Simulation summary

formula	symmetry	case	theory	remark	result
slab of hexagonal wurtzite Ga0.67Sc0.33N(0001) in contact on both sides with the N-terminated surface of short-circuited MoN(0001) electrodes	-	8 cation monolayers, alloy ordered with zigzag chains of the minor cation, misfit taken up by straining the NiAs-type MoN, atomically abrupt interfaces, no domain walls	r²SCAN+rVV10	not checked against measurements; an electrode reconstructed	out-of-plane electric field in the film (negative when opposite to the polarization) -1.3 MV/cm
the gas-phase dissociative ionization e⁻ + NbO(OH)3 → NbO(OH)2⁺ + OH + 2 e⁻	-	-	CCSD(T)//ωB97X-D3(BJ)	not checked against measurements	minimum energy thermochemically required for the reaction at 0 K 12.78 eV
gas-phase dissociative ionization e⁻ + GeMe3(CH2Ph) → GeMe2(CH2Ph)⁺ + CH3 + 2 e⁻	-	-	B2GP-PLYP-D3(BJ)//ωB97X-D3(BJ)	not checked against measurements	minimum energy thermochemically required for the reaction at 0 K 9.32 eV
first transition state in the aqueous cleavage of the Si-O bond of Si(CH3)3-OSiH3 (a cluster model of a low-k organosilicate) by H2O2 (keeping its O-O bond)	-	3 further explicit waters, etchant at 1 mol/L, associative path; at this point: Si-O forms and 2 H transfers	ωB97M-V/SMD//B3LYP-D4	-	Wiberg bond index of the Si–O bond to the leaving group 0.45; IAO charge on the central Si atom 1.50 e; intrinsic atomic orbital (IAO) charge of the departing oxygen -1.01 e; Wiberg index of the developing Si···O bond 0.37
Sc-doped wurtzite GaN (25% of cations replaced), dopants in full columns along [0001]	-	zero stress, Ga36Sc12N48 supercell, homogeneous polarization switching via the layered hexagonal phase	HSE06 on r²SCAN+rVV10 geometries	-	calculated band gap E_g (at the transition state) 2.71 eV
a-InGaZnO4 at a low density of 4.75 g/cm³	-	O vacancy holding one H (charge 0; as H on metal; the missing O was bonded to 2 Ga and 1 Zn; nearest metals Zn at 1.7 Å, Ga at 1.7 Å, Ga at 2.7 Å, Ga at 3.6 Å and In at 3.8 Å)	HSE06 on r²SCAN geometries	not checked against measurements; a learned potential made the glass; it may ionize in a larger cell; this form is never the stable one in HSE06	In, Ga and H hyperfine-induced ESR width (SD of the full spectrum about its centre) 97.1 mT; rms EPR linewidth ΔB_rms (whole pattern, In, Ga and H hyperfine structure, top-contributing nucleus left out) 57.0 mT; spin participation ratio (as a fraction of a cell of about 170 atoms) 0.039
gas-phase reaction AlEt2Cl → AlEtCl + Et	-	-	PBE0-D3(BJ)	-	Al-C bond distance to the departing ligand in the reactant complex 1.952 Å; cumulative Wiberg-Mayer bond order of the leaving ligand to the remaining fragment 0.82; relaxed force constant of the bond that breaks 226 N/m; Σq_Bader over the atoms of the leaving ligand, reactant state -0.73 e; vertical bond dissociation energy, electronic energy only 355 kJ/mol
encounter complex for gas-phase conversion of RuCl2(CO)3 and Si2H6 into RuHCl(CO)3 and SiH3SiH2Cl by ligand exchange	-	spin singlet	PBE0-D3(BJ)//ωB97X-D3(BJ)	not checked against measurements	298 K enthalpy referenced to the isolated reactants -71.4 kJ/mol
Pt2Mo-type VNi2	-	(011)-oriented single crystal, current direction [100], completely diffuse boundary scattering at the surfaces	r²SCAN + a Boltzmann size-effect model	not checked against measurements; its bulk resistivity comes from a calculation that missed its lab check	295 K resistivity of a 5 nm-thick film 13.3 micro-ohm cm; 295 K resistivity of a 10 nm-thick film 11.2 micro-ohm cm; 295 K resistivity of a 20 nm-thick film 10.1 micro-ohm cm
hexafluoroacetylacetone (enol) adsorbed on bare TiN(100)	-	adsorbed as the whole molecule, 0.86 per square nanometre	r²SCAN+rVV10	this method missed its lab check; at best metastable, as a reacted form is lower in r2SCAN+rVV10	adsorption energy E_ads (negative = exothermic) -3.35 eV
first transition state in the aqueous oxidation of the Si-H bond of Si(SiH3)3-H (a cluster model of silicon) by HO2⁻	-	3 further explicit waters, etchant at 1 mol/L, multistep oxidation; at this point: Si-O forms	ωB97M-V/SMD//B3LYP-D4	-	Wiberg bond index of the Si–H bond to the leaving group 0.81; IAO charge on the central Si atom 0.13 e; intrinsic atomic orbital (IAO) charge of the departing hydrogen -0.23 e; Wiberg index of the developing Si···O bond 0.19
AlMe2(OiPr) adsorbed on bare rutile TiO2(110)	-	adsorbed as the whole molecule, 0.87 per square nanometre	r²SCAN+rVV10	at best metastable, as a reacted form is lower in r2SCAN+rVV10	E_def,surf 1.47 eV; distortion energy of the adsorbate, E_dist,ads 1.34 eV; interaction energy between the distorted adsorbate and distorted surface -5.59 eV; nonlocal dispersion contribution to the adsorption energy -0.60 eV
V_O in Ru(0001)/a-HfO2/Ru(0001)	-	amorphous HfO2 region, 3.3 Å away from the last atomic plane of the electrode at interface 1, bonded to 3×Hf, 10.5×10¹³ cm⁻²	r²SCAN	one site in one model; not checked against measurements	E_f at the electrode's E_F (O2 molecule reference) 5.57 eV; scavenging energy for moving this site's O to an interstitial site inside the electrode (negative = favourable) 6.49 eV; relocation energy of oxygen from this site to the nearest interface (negative if favorable) 1.92 eV
cubic cobalt silicide CoSi2	Fm-3m	Fe in an interstitial position (Fe_i)	LAK + defect scattering theory	not checked against measurements	dilute-limit defect resistivity per at.% 6.32 μΩ cm per at.%
amidinate-to-amidine conversion on Cu(111) (iPr-amd* + N2H4* → HiPr-amd* + NH2NH*)	-	HiPr-amd: N,N'-diisopropylacetamidine, iPr-amd: N,N'-diisopropylacetamidinate	harmonic transition-state theory on r²SCAN+rVV10//rev-vdW-DF2	the same calculation in rev-vdW-DF2 missed its lab check on barriers	log10 of the forward rate constant in s⁻¹ at 200 °C, per site at unit coverages 6.5; log10 of the forward rate constant in s⁻¹ at 300 °C, per site at unit coverages 7.3; log10 of the forward rate constant in s⁻¹ at 400 °C, per site at unit coverages 7.9; log10 k_b (s⁻¹ per site, unit coverages) at 300 °C 7.1
V_O in Ru(0001)/a-Al2O3/Ru(0001)	-	amorphous Al2O3 region, 7.1 Å away from the last atomic plane of the electrode at interface 1, bonded to 3×Al, 10.5×10¹³ cm⁻²	r²SCAN	one site in one model; the charge is unsure	stable charge state for E_F at the electrode Fermi level 2 e
rearranged m-HfO2(001) slab with HCl adsorbed on the bare surface at an areal density of 2.8 nm⁻²	-	reaction HCl(g) → HCl(surface, split or whole), 1.05 nm² supercell	RPBE//r²SCAN+rVV10	not checked against measurements	mean reaction energy between zero coverage and this coverage -1.24 eV; incremental reaction energy, averaged from 0.9 per nm² up to this coverage -0.88 eV
elementary step *Si2H6 + *Cl → *SiH3SiH2 + *HCl on the Si-terminated RhSi(011) surface (MnP structure, b < a < c)	-	-	harmonic transition-state theory on optB88-vdW//rev-vdW-DF2	the same calculation in rev-vdW-DF2 missed its lab check on barriers; a lower minimum lies just before the saddle; further bonds break past the saddle	log10 of the forward rate constant in s⁻¹ at 200 °C, per site at unit coverages 0.8; log10 of the forward rate constant in s⁻¹ at 300 °C, per site at unit coverages 3.0; log10 of the forward rate constant in s⁻¹ at 400 °C, per site at unit coverages 4.5
gas-phase dissociative ionization e⁻ + BiPh3 → BiPh2⁺ + Ph + 2 e⁻	-	-	ωB97M-V//ωB97X-D3(BJ)	not checked against measurements	minimum energy thermochemically required for the reaction at 0 K 9.43 eV
the fourth intermediate in the aqueous cleavage of the Si-N bond of SiH(NH2)2-NHSiH3 (a cluster model of hydrogen-rich nitride or polysilazane) by H3PO4	-	3 further explicit waters, etchant at 1 mol/L, associative path; at this point: adduct	ωB97M-V/SMD//B3LYP-D4	-	Wiberg bond index of the Si–N bond to the leaving group 0.44; IAO charge on the central Si atom 1.50 e; intrinsic atomic orbital (IAO) charge of the departing nitrogen -0.93 e
antipolar o-ZrO2 (Pbca) with 3.12% Mg cation substitution compensated by 1.56% vacancies on the O sublattice	-	Zr31MgO63 SQS supercell, one configuration, matched to the polar phase's (001) plane at +1% biaxial strain, own lowest-energy orientation	HSE06 on r²SCAN+rVV10 geometries	not checked against measurements	highest occupied energy level vs. that of the ferroelectric Pca2_1 film, aligned on the anions -0.10 eV; conduction band edge relative to that of the polar Pca21 film, with levels aligned at the anions 0.02 eV
the reaction O2* → 2 O* on Al-terminated RuAl(100) precovered with 16.7 O per nm²	-	1.07 nm² cell	RPBE//rev-vdW-DF2	not checked against measurements; the surface itself rearranges; the layer rearranges into a lower form than its reference; it may split as it lands; the layer has a lower arrangement that the search missed	energy of reaction with all species adsorbed separately -8.50 eV
H2 on C6H6-precovered Mo(110) (1.1 C6H6/nm²)	-	supercell area of 1.75 nm²	r²SCAN+rVV10//rev-vdW-DF2	the same calculation in rev-vdW-DF2 missed its lab check on clean surfaces; it may split as it lands; the clean surface's cell may differ in width	change in adsorption energy relative to the clean surface (positive = weaker binding) 0.01 eV
RhAs	Pnma	r2SCAN structure, axes b < a < c	r²SCAN	-	specific Sharvin conductance, (001) plane 0.433 ×10¹⁵ S/m²; specific Sharvin conductance, (100) plane 0.280 ×10¹⁵ S/m²; specific Sharvin conductance, (010) plane 0.362 ×10¹⁵ S/m²; specific Sharvin conductance, (110) plane 0.350 ×10¹⁵ S/m²; specific Sharvin conductance, (101) plane 0.362 ×10¹⁵ S/m²; specific Sharvin conductance, (011) plane 0.392 ×10¹⁵ S/m²